Ge(001)-(2×1) with no spectator adsorbates around the reaction site, reaction AsH2* → AsH* + H* (decomposition of an adsorbed fragment; the group's H moves to a surface Ge atom that is bonded to its site, and its As atom bonds to a surface Ge atom that is bonded to its site) at neighbouring atoms of two dimers in one row (Ge-AsH2 and Ge-H), surface supercell of 2.56 nm² | rev-vdW-DF2//r2SCAN+rVV10 (remark: not checked against measurements) | reaction energy, E(products) − E(reactants) -0.16 eV | ΔE to the best-site product found -0.41 eV
adsorbed Ru(chd)(CO)₃ → adsorbed Ru(cyclo[CH₂CHCHCHCHCH])(CO)₃ + adsorbed H on Ru(101̄5) pre-covered by CO at 5.9 nm⁻², 1.69 nm² cell, chd: 1,3-cyclohexadiene | RPBE//rev-vdW-DF2 (remark: this method puts whole depositions too far uphill; an adsorbate's ring lies on the surface, and has nearly left its metal; an adsorbed state may be short-lived) | energy of reaction with all species adsorbed separately -0.31 eV
CH₃OH* dissociation into CH₃* and OH* on Ir(211) with 9.1 preadsorbed CO per nm², A = 1.09 nm² | r2SCAN+rVV10//rev-vdW-DF2 (remark: not checked against measurements) | energy of reaction with all species adsorbed separately 0.40 eV
Br-loss step SiBr₃* → SiBr₂* + Br* on the ScSi(010) slab (Sc/Si-terminated, bulk cell edges c < a < b) | rev-vdW-DF2 (remark: not checked against measurements) | energy of reaction with all species adsorbed separately -1.36 eV
the reaction CoH(PF3)4* → Co(PF3)4* + H* on Co/Si-terminated CoSi2(110) | RPBE//rev-vdW-DF2 (remark: this method puts whole depositions too far uphill) | energy of reaction with all species adsorbed separately 0.83 eV
C54-TiSi₂(111) surface step SiHCl₃(a) → SiHCl₂(a) + Cl(a) (Si-terminated, 4.4 CH₃CH(CH₃)O/nm² preadsorbed), A = 1.36 nm² | optB88-vdW//rev-vdW-DF2 (remark: not checked against measurements; the surface itself rearranges; the layer rearranges into a lower form than its reference; the layer rearranges into a higher form than its reference, and a lower one may exist; an adsorbed state may be short-lived; the layer has a lower arrangement that the search missed; the search may have missed a lower arrangement of the layer) | energy of reaction with all species adsorbed separately 0.67 eV
Si(100)-(2×1) slab fully H-capped at the dimers, one H per dimer atom, etch step (*Si)SiBr3 + Br(g) → *Si• + SiBr4(g) (Br• breaking the last Si-Si back bond; once the site has reacted with 2 HBr), cell area 1.18 nm² | r2SCAN+rVV10 (remark: not checked against measurements; the path was followed in a higher electronic state; without the halogen atom's spin-orbit coupling) | final-state energy before desorption, relative to the separated reactants -2.05 eV
dissociation of adsorbed cyclo[CH(SiI₃)CHCHCHCH] into adsorbed Cp and SiI₃ on the Si-terminated HfSi(210) surface (lattice parameters b < c < a) | r2SCAN+rVV10//rev-vdW-DF2 (remark: not checked against measurements; an adsorbate has partly split) | energy of reaction with all species adsorbed separately -1.36 eV
clean GaAs(001)-β2(2×4), reaction 2 Sb (top layer) → Sb2(g) + a dimer vacancy (desorption of a group V dimer) at the two atoms of one dimer (bare Sb and bare Sb), dimer of the uppermost layer, lateral cell area of 2.55 nm² | rev-vdW-DF2//r2SCAN+rVV10 (remark: not checked against measurements) | energy of reaction to the separated products 3.33 eV
cleavage of hydrogen from surface-bound CH₃NCH₂, with CH₃NCH and H both staying adsorbed, on Mo₅Si₃(110) terminated by silicon | r2SCAN+rVV10//rev-vdW-DF2 (remark: not checked against measurements) | energy of reaction with all species adsorbed separately 0.14 eV
elementary step Si₃H₈* → SiH₃SiH₂SiH₂* + H* on δ-phase Ni₂Si(100) in the b < a < c axis setting (Ni termination) with Si pre-adsorbed at 13.4 per nm², A = 1.05 nm² | RPBE//rev-vdW-DF2 (remark: not checked against measurements; the surface itself rearranges) | energy of reaction with all species adsorbed separately -1.39 eV
dissociation of adsorbed SiCl₃F into adsorbed SiCl₂F and Cl on Ni/Si-terminated NiSi(010) (b < a < c setting) | RPBE//rev-vdW-DF2 (remark: not checked against measurements) | energy of reaction with all species adsorbed separately -0.73 eV
the reaction Al(iPr-amd)(C2H5)2* → Al(iPr-amd)(C2H5)* + C2H5* on Al-terminated Ni2Al3(10-11), iPr-amd: N,N'-diisopropylacetamidinate | rev-vdW-DF2 (remark: this method puts whole depositions too far uphill) | energy of reaction with all species adsorbed separately -1.00 eV
the reaction Pt(cyclo[CCHCHCHCH])(CH3)3* → Pt(CH3)3* + cyclo[CCHCHCHCH]* on Pt(111) | RPBE//rev-vdW-DF2 (remark: this method puts whole depositions too far uphill; an adsorbate's ring lies on the surface, and has nearly left its metal; a pose with a barely broken bond is lower) | energy of reaction with all species adsorbed separately -0.24 eV
the reaction Ni(CH3CH(CH3)NCHCHNC(CH3)CH3)(iPr-dad)* → Ni(iPr-dad)* + CH3CH(CH3)NCHCHNC(CH3)CH3* on Ni(111), iPr-dad: 1,4-diisopropyl-1,4-diazabutadiene | r2SCAN+rVV10//rev-vdW-DF2 (remark: this method puts whole depositions too far uphill; its magnetic state may differ from rev-vdW-DF2's; close to its periodic image, so may depend on the cell's size) | energy of reaction with all species adsorbed separately 0.11 eV
Re(0001) with 3.8 Cl/nm² on the terrace, etch step *ReCl2 + *Cl → ReCl3(g) (the Re is an adatom, and takes Cl from the terrace), cell area 1.05 nm² | r2SCAN+rVV10 (remark: not checked against measurements) | ΔE_r for forming the adsorbed products, before they desorb 0.87 eV
SiF₃* → SiF₂* + F* elementary reaction on Si-terminated ZrSi₂ ((021) facet, axes c < a < b) | r2SCAN+rVV10//rev-vdW-DF2 (remark: not checked against measurements) | energy of reaction with all species adsorbed separately 0.04 eV
amorphous Si2N2O with 1.7 NH2, 3.4 OH and 3.4 NH per nm², etch step (*N)(*O)2Si(NH2) + HF(g) + NH3(g) → (*N)(*O)SiF(NH2) + *OH + NH3(g) (HF breaking the Si-O back bond, with NH3 as the proton's relay), at the Si that starts bonded to O at 1.63, O at 1.64, N at 1.71 and N at 1.72 Å, whose 1.63 Å bond breaks, 1.18 nm² cell | rev-vdW-DF2//r2SCAN+rVV10 (remark: not checked against measurements; its edge-sharing tetrahedra may be unusually reactive; one patch of a glass that a learned potential made; one site of one small amorphous model; the surface is metastable, as it has a lower form) | ΔE (separated reactants → separated products) -0.27 eV | adsorbed product complex energy with respect to the isolated reactants -1.12 eV
Al(CH₃)₃* → Al(CH₃)₂* + CH₃* on Cl-precovered, Al-terminated Al₃Ti(110) (10.0 Cl/nm²), A = 1.4 nm² | rev-vdW-DF2 (remark: this method puts whole depositions too far uphill; the surface itself rearranges; the layer rearranges into a lower form than its reference; an adsorbed state may be short-lived; the layer has a lower arrangement that the search missed; may include a further rebuilding of the surface) | energy of reaction with all species adsorbed separately 0.07 eV
amorphous GeSe2, reaction Se-Se + HCl → Se-Cl + H-Se of one molecule with one Se-Se bond, at one 2.35 Å bond picked as typical, with the attacked Se bonded to 1 Se and 1 Ge, and the leaving Se to 1 Se and 1 Ge at an angle of 99° to the bond | r2SCAN on r2SCAN+rVV10 geometries (remark: the same calculation in r2SCAN+rVV10 missed its lab check on reaction energies; a learned potential made the glass) | reaction energy relative to the gas-phase molecule and the pristine glass (negative = exothermic) 0.84 eV
reaction TaH2(NH3)Cp2* → TaH2Cp2* + NH3* on N-terminated ε-TaN(10-11) | rev-vdW-DF2 (remark: this method puts whole depositions too far uphill; an adsorbate's ring lies on the surface, and has nearly left its metal) | energy of reaction with all species adsorbed separately -1.40 eV
Al–CH₃CH(CH₂)CH₃ bond cleavage in Al(CH₃CH(CH₂)CH₃)2F* giving Al(CH₃CH(CH₂)CH₃)F* + CH₃CH(CH₂)CH₃* on the Al termination of NiAl(100) | r2SCAN+rVV10//rev-vdW-DF2 (remark: this method puts whole depositions too far uphill) | energy of reaction with all species adsorbed separately -0.40 eV
β-Si3N4(0001) with 6.0 NH2 and 6.0 NH per nm², reaction N-H* + NiCp2 → N-Ni(C5H5)* + CpH (first ligand exchange), 1.50 nm² cell | RPBE//r2SCAN+rVV10 (remark: not checked against measurements; a second program differs on some of this step's energies) | ΔE_rxn from the separated reactants to the separated products 1.02 eV | product-complex energy relative to the separated reactants (products adsorbed, not yet desorbed) 1.29 eV | energy cost of desorbing the gaseous product from the surface -0.27 eV
surface reaction CHCHCHCHCHCH* + O* ⟶ CHCHCHCCHCH* + OH* on the Rh(100) slab | optB88-vdW//rev-vdW-DF2 (remark: not checked against measurements) | energy of reaction with all species adsorbed separately -0.03 eV
the reaction BH3* + Br* → BH2* + HBr* on Mo(321) precovered with 6.3 Br per nm², 1.11 nm² cell | RPBE//rev-vdW-DF2 (remark: not checked against measurements) | energy of reaction with all species adsorbed separately 0.96 eV
a-Hf₂Si₂O₅N₂, reaction Si-O + H2 → Si-H + H-O of one molecule with one Si-O bond, min. found across such bonds | r2SCAN on r2SCAN+rVV10 geometries (remark: the same calculation in r2SCAN+rVV10 missed its lab check on reaction energies; a learned potential made the glass; the search is unsure in glasses with a metal) | reaction energy relative to the gas-phase molecule and the pristine glass (negative = exothermic) 0.19 eV
hydroxyl-covered β-Ga₂O₃(010) surface bearing 5.8 terminal and 5.8 bridging OH groups nm⁻², reaction O-H* + WF6 → O-WF5* + HF (first ligand exchange), surface supercell of 1.37 nm² | HSE06-D3(BJ)//r2SCAN+rVV10 (remark: not checked against measurements) | ΔE_rxn from the separated reactants to the separated products -0.66 eV | reaction energy for the lowest-energy site found, between separated reactants and separated products -1.05 eV | product-complex energy relative to the separated reactants (products adsorbed, not yet desorbed) -1.15 eV | energy cost of desorbing the gaseous product from the surface 0.49 eV
dissociation of adsorbed Hf(NH)F into adsorbed HfNF and H on the Hf/N-terminated HfN(100) surface | optB88-vdW//rev-vdW-DF2 (remark: this method puts whole depositions too far uphill) | energy of reaction with all species adsorbed separately 0.30 eV
a-TiO₂, reaction Ti-O + HCl → Ti-Cl + H-O of one molecule with one Ti-O bond, arithmetic mean across 3 typical bonds | PBE0-D3(BJ) on r2SCAN+rVV10 geometries (remark: the same calculation in r2SCAN+rVV10 missed its lab check on reaction energies; a learned potential made the glass; the search is unsure in glasses with a metal; many such bonds gave no path; at some sites the attacked bond doesn't fully break) | reaction energy relative to the gas-phase molecule and the pristine glass (negative = exothermic) 1.12 eV
amorphous HfAl2O5, reaction Al-O + H2 → Al-H + H-O of one molecule with one Al-O bond, lowest found in a search over such bonds | r2SCAN on r2SCAN+rVV10 geometries (remark: the same calculation in r2SCAN+rVV10 missed its lab check on reaction energies; a learned potential made the glass; the search is unsure in glasses with a metal; the attacked bond doesn't fully break) | reaction energy relative to the gas-phase molecule and the pristine glass (negative = exothermic) 0.73 eV
bare MgO(100), etch step CCl4(g) → CCl3 (on 2 Mg) + Cl (on 2 Mg), where the CCl3 is held only through its Cl, with no bond from its C to the surface (CCl4 breaking its C-Cl bond), 1.41 nm² cell | HSE06-D3(BJ)//r2SCAN+rVV10 (remark: not checked against measurements; a far lower form of the product probably exists) | energy change on forming the product from the separated reactants 0.85 eV
(100) facet of LiF, ligand transfer F* + Hacac → acac* + HF, which hands acac to a top Li atom (originally bonded to 5 F), cell area 1.18 nm² | ωB97M-V//r2SCAN+rVV10 (remark: not checked against measurements; other bonds change too; the ligand ends on another atom) | ΔE_rxn (separated reactants → separated products) 0.95 eV